Computed values

1. cubic CaGeO3 perovskite in Pm-3m: HISS hole effective mass m_h* harmonically averaged over directions 0.911 m₀
2. V2RuPt in Pmmm, superlattice period 4 + 4: vdW-DF-cx (remark: doubtful: it includes the strain energy of another functional's geometry) enthalpy of formation -0.33 eV/atom
3. TlAgS in P4/nmm: DFT-r2SCAN enthalpy of formation -0.28 eV/atom [measured: TlAgS (phase not stated): formation enthalpy -73.3 kJ/mol (298 K, EMF)]
4. TiCu2 in P6/mmm: SCAN+rVV10 (remark: doubtful: the cell isn't fully relaxed) average volume per atom 12.7 Å³/atom
5. SiGe3C in Imm2: r²SCAN-L near-Fermi-level density of states (DOS, window half-width ≈ 0.4 eV) 0.042 states/eV per atom
6. Sc6AsPS4 in Pmmn, 2 + 2 superlattice: PET-OMat-S (machine-learned potential) enthalpy of formation -1.76 eV/atom
7. SrLu2H8 in P4/mmm: DFT-r2SCAN enthalpy of formation -0.48 eV/atom
8. Hf4AgHgN2 in P-3m1, superlattice period 2 + 2: DFT (LDA) computed VBM–CBM gap 0.00 eV